DFT results

## perovskite-type NbRbO₃ (space group Amm2)
r2SCAN, static, by perturbation theory results
powder-averaged static SHG coefficient: 13.27 pm/V
maximum co-polarised NLO coefficient d in the static limit: 16.75 pm/V